DFT-LDA gives Li₂BiCl₅ in No. 87 an E_form of -1.52 eV atom⁻¹. r2SCAN meta-GGA gives ordered Ta₀.₅Nb₀.₅Ir in No. 123 (-0.8% (001) biaxial strain) a near-Fermi-level density of states (DOS, window half-width ≈ 0.2 eV) of 0.750 states/eV per atom, a strain energy Es of 3.072 meV/atom and an average in-plane stress (σxx + σyy)/2 (tensile > 0) of -3.648 GPa. MACE-MPA-0 (machine-learned potential) gives Pb₂HfSnO₆ in No. 123 (at a pressure of 5 GPa) a mean atomic volume of 13.7 Å^3/atom. SevenNet-l3i5 (machine-learned potential) gives ordered NaMnP₀.₂₅As₀.₇₅ in No. 99 (-0.8% (100) biaxial strain) a strain energy Es of 0.338 meV/atom and an average in-plane stress (σxx + σyy)/2 (tensile > 0) of -0.389 GPa. DFT (PBEsol) predicts that Sn2GeSi in P3m1 (+3% uniaxial strain along [0001], other dimensions held) has a near-Fermi-level density of states (DOS, window half-width ≈ 0.2 eV) of 0.270 states/eV per atom. PBEsol0 gives SbTiNbO₆ in No. 2 (+1% (001) biaxial strain) a computed bandgap energy of 4.02 eV. SevenNet-l3i5 (machine-learned potential) gives rhombohedral Sb in No. 166 an elastic constant C44 of 19.29 GPa. As measured, it has a C44 of 39.3 GPa (single crystal, 295 K). DFT (PBEsol) gives AgSn in No. 166 a density of 8.921 g cm⁻³, an average distance from each atom to its closest neighbor of 2.923 Å, a unit cell dimension a of 3.323 Å, a c-axis lattice parameter of 13.23 Å and a ⟨d⟩ from the Sn site to its 12 NNs of 3.123 Å.